monoclinic ordered AgInTe0.5Se1.5 (space group #5) was studied in r2SCAN+rVV10, where its pressure derivative of the band gap equals 28.0 meV/GPa, its theoretical V(dE_g/dV) equals -1.42 eV, its theoretical a_V (lowest direct gap) equals -1.42 eV and its modulus of hydrostatic compression equals 50.9 GPa.
Within r2SCAN+rVV10, orthorhombic Rb2AuCl (space group #63) is found to have a theoretical band gap of 0.62 eV.
K3AcSb2O6 (space group P-3m1) was studied in r²SCAN, where its effective mass of electrons equals 0.88 m0.
tetragonal CoNi2AgN (space group #123) was studied in r²SCAN, where its unscreened plasma energy of the conduction electrons equals 3.25 eV, its unscreened plasma energy (minimum over polarisation directions) equals 2.77 eV, its lowest plasmon energy equals 14.53 eV, its −ε′/ε″ (633 nm) equals 0.02, its solar absorptance of an opaque sample equals 49 % and its light transmittance τ_v of a 10 nm layer equals 36 %.